Within PET-MAD-S 1.6 (machine-learned potential), GaLiAsCl in I2_12_12_1, orthorhombic (at 3 gigapascals) is found to have an average volume per atom of 20.9 Å³ per atom.